formula; system; functional; remark; IR intensity per cell with the field normal to the surface [km/mol]
(101) surface of α-cristobalite SiO2 with 4.9 Q³ silanols/nm²; "band of the symmetric Hf-Cl stretch of Cl bonded to Hf (mixed with the skeletal bend at Hf bonded to three Cl and three O; one mode per cell) at the reacting site after the step Ta-O-H* + HfCl4 → Ta-O-HfCl3* + HCl (earlier: TaCl5 binds at O-H and loses Cl as HCl, then H2O replaces the grafted group's Cl with OH, releasing HCl (four times)), cell area 1.6 nm²"; rev-vdW-DF2; "not checked against measurements; the product may have lower forms; less sure, as it couples to atoms that were held"; 6.0